formula & symmetry & theory & remark & result & experiment \\
\hline
rubidium bismuth fluoride RbBiF$_6$ & #148 & PBE0 & - & calculated smallest direct gap 6.36 eV; calculated band gap including spin-orbit coupling 6.40 eV; mass density 4.61 g/cc; E$_{compound}$ − E$_{competing}$ phases -92 meV per atom & - \\
Rb2TeI6 & Fm-3m & DFT-HSE06 & - & calculated smallest direct gap 2.18 eV & - \\
SmTiO3Cl & C2/m & DFT-PBE & 4f levels left out & calculated smallest direct gap 3.32 eV & - \\
sodium copper tantalum selenide Na$_2$CuTaSe$_4$ & #28 & DFT-HSE06 & - & calculated smallest direct gap 3.07 eV; mass density 3.47 g/cc; E$_{compound}$ − E$_{competing}$ phases 12 meV per atom & - \\
Li2BeTiO4 & Pc & DFT-HSE06 & - & calculated smallest direct gap 6.58 eV & - \\
ilmenite-type LiTaO$_3$ & - & DFT-HSE06 & - & calculated smallest direct gap 6.14 eV & LiTaO3 (R3c): smallest direct gap 4.9 eV (298 K) \\
PtGeS & R3 & DFT-HSE06 & - & calculated smallest direct gap 2.03 eV & - \\
ordered MgBeTe$_{0.5}$Se$_{1.5}$ & #5 & DFT-HSE06 & - & calculated smallest direct gap 3.12 eV; mass density 3.94 g/cc; E$_{compound}$ − E$_{competing}$ phases 67 meV per atom & - \\
K2Mn5O10 & C2/m & DFT-r2SCAN & - & calculated smallest direct gap 0.86 eV & - \\
TiPO3F3 & P-1 & r2SCAN+rVV10 & - & calculated smallest direct gap 3.32 eV & - \\
Li5GaO4 & P-42m & r2SCANh & - & calculated smallest direct gap 5.57 eV; mass density 3.12 g/cc; E$_{compound}$ − E$_{competing}$ phases 123 meV per atom & - \\
thallium tin chloride TlSnCl$_3$ & #62 & DFT-PBE & - & calculated smallest direct gap 2.84 eV & - \\
TlAu3Se2 & P-3m1 & HSEsol & - & calculated smallest direct gap 1.45 eV; mass density 9.89 g/cc; E$_{compound}$ − E$_{competing}$ phases 70 meV per atom & - \\
TlPbI3 & Cmcm & HSEsol & - & calculated smallest direct gap 2.70 eV; mass density 6.55 g/cc; E$_{compound}$ − E$_{competing}$ phases -1 meV per atom & band gap 2.3 eV, density 6.6 g/cm³ (measured density) \\
intermetallic Th$_3$Ni$_3$Bi$_4$ & #220 & DFT-HSE06 & - & calculated smallest direct gap 1.21 eV & - \\
potassium magnesium beryllium fluoride KMgBe$_3$F$_9$ & #188 & r2SCAN0 & - & calculated smallest direct gap 11.09 eV; mass density 2.49 g/cc; E$_{compound}$ − E$_{competing}$ phases -14 meV per atom & - \\